Computed values

Formula, Space group, Case, Method, Result
NbWSe2Te2, P-6m2, "antimony substitutional on tungsten, 1 out of 4", rev-vdW-DF2, lattice constant a 3.547 Å; lattice constant c 13.75 Å; mean distance from the doped site to its 6 nearest neighbours 3.005 Å; change in volume per atom 4.623 %
magnesium cobalt sulfide, Fd-3m, -, DFT-PBEsol, lattice constant a 9.665 Å